First-principles data

PBEsol ΔSCF on r2SCAN geometries predicts that the complex formed by P on the Se site and Re on the W site (PSe–ReW) in 2H-WSe₂ (2H polytype, at the measured lattice, charge 0, atom: Re with 1 P at 2.42 Å and 5 Se at 2.50 to 2.51 Å, part of the defect) (remark: such values missed their lab check, which had only other elements; the frozen core may make Re's shifts too large) has a Re 4f core-level binding energy shift relative to substitutional Re on the W site in charge state +1 of -0.53 eV.